Calculated properties

When Mo3KS3 (P63/m) is calculated with HSE06 + SOC, the intrinsic a-axis thermopower at room temperature is 34 uV/K, the intrinsic a-axis thermopower at 600 K is 33 uV/K, the intrinsic a-axis thermopower at 900 K is 9 uV/K, the undoped thermopower at room temperature with ∇T along c is 0 uV/K, the undoped thermopower at 600 K with ∇T along c is -2 uV/K and the undoped thermopower at 900 K with ∇T along c is -2 uV/K.

We ran r2SCAN + SOC on CuAu-I ordered GaInAs2 (P-4m2) (remark: The undoped crystal's own electrons and holes change the coefficient by 10 μV/K or more up to 10¹⁸ per cm³ at 600 K and up to 10¹⁹ at 900 K, and the second set's often at heavier doping and lower temperature too. Those values, of which some even have their sign reversed, hang on the gap, and on giving electrons and holes the same relaxation time. r2SCAN usually makes a gap too narrow. HSE06 gives these bands a gap of 0.59 eV) and found that its intrinsic a-axis thermopower at room temperature is -384 uV/K, its intrinsic a-axis thermopower at 600 K is -198 uV/K, its intrinsic a-axis thermopower at 900 K is -136 uV/K, its undoped thermopower at room temperature with ∇T along c is -404 uV/K, its undoped thermopower at 600 K with ∇T along c is -199 uV/K and its undoped thermopower at 900 K with ∇T along c is -134 uV/K.

When Zn2GeTe4 (I-42m) is calculated with r2SCAN + SOC (remark: The undoped crystal's own electrons and holes change the coefficient by 10 μV/K or more up to 10¹⁸ per cm³ at 600 K and up to 10¹⁹ at 900 K, and the second set's often at heavier doping and lower temperature too. Those values hang on the gap, and on giving electrons and holes the same relaxation time. r2SCAN usually makes a gap too narrow. HSE06 gives these bands a gap of 0.88 eV), the intrinsic a-axis thermopower at room temperature is -57 uV/K, the intrinsic a-axis thermopower at 600 K is -10 uV/K, the intrinsic a-axis thermopower at 900 K is -8 uV/K, the undoped thermopower at room temperature with ∇T along c is 70 uV/K, the undoped thermopower at 600 K with ∇T along c is 72 uV/K and the undoped thermopower at 900 K with ∇T along c is 88 uV/K.

When ZnLaSbO (P4/nmm) is calculated with r2SCAN + SOC (remark: The undoped crystal's own electrons and holes change the coefficient by 10 μV/K or more up to 10¹⁹ per cm³ at 300 K, up to 10²⁰ at 600 K and up to 10²⁰ at 900 K, and the second set's often at heavier doping and lower temperature too. Those values, of which some even have their sign reversed, hang on the gap, and on giving electrons and holes the same relaxation time. r2SCAN can close a real gap. HSE06 gives these bands a gap of 0.36 eV), the Seebeck coefficient S of the undoped material at room temperature is -52 uV/K, the Seebeck coefficient S of the undoped material at 600 K is -47 uV/K and the Seebeck coefficient S of the undoped material at 900 K is -33 uV/K.